{"compound": "monoclinic Mg3Ni2Si4", "space_group": "C2/m", "method": "r2SCAN meta-GGA", "ρλ product along the least favorable axis [×10⁻¹⁶ Ω m²]": 24.9}